First-principles data

Compound; Symmetry; System; Method; Remark; CQ(⁵¹V) [MHz]
3C-SiC; F-43m; vanadium (V, which isn't a vacancy) on Si's site, 3C polytype, charge -1, spin 1, about Td symmetry, nucleus: V with 4 C at 2.02 Å, part of the defect and with the most spin; HSE06; not checked against measurements; 0.00